Simulation summary

crystal	symmetry	system	method	remark	result
SrPd2Au4	I4/mmm	(100) surface, 10.4 Å film	r²SCAN	-	density of electronic states g(E) within roughly 0.2 eV on either side of the Fermi level 0.356 states/eV per atom
ScZr4In(0 1 0)	Cmmm	t_film = 21.2 Å	HSE06	-	density of electronic states g(E) within roughly 0.2 eV on either side of the Fermi level 1.056 states/eV per atom
MgNbZn2	P4/mmm	-	LDA	-	density of electronic states g(E) within roughly 0.2 eV on either side of the Fermi level 0.324 states/eV per atom; mean Fermi velocity ⟨v_F⟩ 5.546 10⁵ m/s
Au2Al	-	(001) film, about 11 Å thick, with Ag for the outermost Au	PBEsol	-	density of electronic states g(E) within roughly 0.2 eV on either side of the Fermi level 0.250 states/eV per atom
Pd2Si(1 1 1)	Fm-3m	t_film = 13.1 Å	r2SCAN+SOC	-	density of electronic states g(E) within roughly 0.2 eV on either side of the Fermi level 0.415 states/eV per atom
SrIn8(1 0 0)	I4/mmm	t_film = 14.7 Å	HSE06	doubtful	density of electronic states g(E) within roughly 0.2 eV on either side of the Fermi level 0.306 states/eV per atom
Hf4NbC2N3	I4mm	(110) surface, 4.5 Å film	HSE06	-	density of electronic states g(E) within roughly 0.2 eV on either side of the Fermi level 0.377 states/eV per atom
V4CrMn3	P4/mmm	-	GAM	-	density of electronic states g(E) within roughly 0.2 eV on either side of the Fermi level 0.631 states/eV per atom